Calculated properties

| Compound | Space group | Theory | Remark | Formation enthalpy [eV/atom] | lab value |
|---|---|---|---|---|---|
| CoPt2Si3 | P21/m | DFT-r2SCAN | - | -0.51 | - |
| HfTi3Cu2 | P4mm | vdW-DF3-opt1 | doubtful: it includes the strain energy of another functional's geometry | -0.13 | - |
| Ti2RuNi2Al5 | P4/mmm | r2SCAN+rVV10 | doubtful: it includes the strain energy of another functional's geometry | -0.59 | - |
| alpha-PbO2-type tin(IV) oxide | - | TPSS | doubtful: it includes the strain energy of another functional's geometry | -1.70 | SnO2 (tetragonal, P42/mnm): formation enthalpy = -580.7 kJ/mol, or -2.006 eV/atom (298 K) |